Q: What does HSE06 give for wurtzite-type GaN substituted with beryllium on 18.8% of the cation sites and compensating nitrogen vacancies on 6.25% of the nitrogen sites (fully relaxed Ga39Be9N45 supercell, one special quasi-random structure) (remark: the same calculation in r2SCAN+rVV10 missed its lab check)?
A: The in-plane optical dielectric constant (perpendicular to c) is 4.88 and the ε_∞,∥ is 5.00.

Task: estimate the transition-state theory on RPBE//r²SCAN+rVV10 result for the etch step (*Si)Si(OH)3 + H2O(g) + NH3(g) → *SiH + NH3(g) + Si(OH)4(g) (H2O breaking the last Si-Si back bond, with NH3 as the proton's relay; once the site has reacted with 2 H2O) on hydrogen-terminated silicon (111) with one Si-H bond per top-layer atom (simulation cell of 1.15 nm²) (remark: r2SCAN+rVV10 missed its lab check on barriers; a higher saddle may lie on the way).
Answer: log base 10 of the per-second reaction rate constant of the adsorbed species at 25 °C -9.7, log base 10 of the per-second reaction rate constant of the adsorbed species at 250 °C -1.0 and log base 10 of the per-second reaction rate constant of the adsorbed species at 600 °C 3.6

Task: estimate the PBEsol result for Mo-substituted Cu(100) with 25% Mo in the first atomic layer (remark: the added element's arrangement is assumed).
Answer: E_vac − E_F 4.53 eV

Q: What does HSE06 give for Ru2Al3 [I4/mmm, tetragonal] (relaxed using the r2SCAN functional)?
A: The areal ballistic conductance for transport normal to the (001) plane is 0.289 ×10¹⁵ S/m², the areal ballistic conductance for transport normal to the (100) plane is 0.483 ×10¹⁵ S/m², the areal ballistic conductance for transport normal to the (110) plane is 0.505 ×10¹⁵ S/m², the areal ballistic conductance for transport normal to the (101) plane is 0.476 ×10¹⁵ S/m² and the areal ballistic conductance for transport normal to the (111) plane is 0.502 ×10¹⁵ S/m².

Q: What does rev-vdW-DF2 give for cyclo[C(C(C)(CH3))CCC(CH2)CHCH] adsorbed on Ru(0001)?
A: The net adsorbate charge (Bader partitioning of the electron density) is -1.13 e, the work function change upon adsorption at one adsorbate per 1.59 nm² is -0.60 eV and the highest harmonic wavenumber of the adsorbate is 3083 cm^-1.

Q: What does PBEsol + Boltzmann transport with a constant mean free path give for rock-salt LaSe [Fm-3m] (r2SCAN structure) (remark: the same calculation in r2SCAN missed its lab check; without dispersion, so weakly bound layers or chains may lie too far apart)?
A: The 295 K Hall concentration (unsigned, from the mean Hall coefficient) is 2.12 ×10²² cm⁻³ and the μ_Hall/ℓ (T = 295 K, MFP ℓ in nm) is 2.39 cm² V⁻¹ s⁻¹.

Q: What does RPBE//rev-vdW-DF2 give for the reaction Rh(C2H4)2(acac)(g) + 8 H2O(g) → Rh(s) + 2 C2H4(g) + 5 CO2(g) + 23/2 H2(g) (acac: acetylacetonate) (remark: this method missed its lab check, putting depositions too far uphill)?
A: The reaction energy (electronic) is 3.67 eV, the reaction free energy at 200 °C with each gas at 1 bar is -3.85 eV, the reaction free energy at 300 °C with each gas at 1 bar is -4.96 eV and the reaction free energy at 400 °C with each gas at 1 bar is -6.10 eV.

Q: What does r2SCAN give for the Σ5 (210)[001] symmetric tilt grain boundary in rock-salt ZrN?
A: The radius of the largest interstitial hole, to the nearest nucleus is 2.63 Å.